DFT results

compound  space group  method  remark  formation energy from the elements [eV per atom]
La2H5  I41/amd, No. 141  HSE06  doubtful: it includes the strain energy of another functional's geometry  -0.71
PtPd4Bi  C2/m  r2SCAN+SOC  doubtful: it includes the strain energy of another functional's geometry  -0.12
In3Al2AsSb4  C2  LDA  doubtful: it includes the strain energy of another functional's geometry  -0.17
BeZnTe2  Pmn21, No. 31  HSE06  -  -0.54
SmAgPb  P63mc, No. 186  PET-OMat-S (machine-learned potential)  -  -0.45
Cd2OTe  I-42d, No. 122  r2SCAN  -  -0.79
La2Y2Zn3Ga  R3m  r2SCAN+SOC  doubtful: it includes the strain energy of another functional's geometry  -0.42
MgRuNiAl  F-43m  optB86b-vdW  doubtful: it includes the strain energy of another functional's geometry  -0.37